Calculated properties

We ran a mean-field microkinetic model on r2SCAN+rVV10//rev-vdW-DF2 (worse than guessing on published processes) on W(110) surface under thermal ALD of W with W(C6H6)2, HI and H2 supplied in turn (doses: 10 Pa for 2 s then 100 Pa for 10 s then 100 Pa for 10 s, with 5 s purges) (remark: this model missed its lab check; the model has no sink for the precursor's carbon, so any that stays limits growth; no growth of W, with solid WC favoured; that may be false, as this functional puts deposition too far uphill) and found that its net W growth per cycle (200 °C) is 0.00 atoms/nm², its net W growth per cycle (300 °C) is 0.00 atoms/nm² and its net W growth per cycle (400 °C) is 0.00 atoms/nm².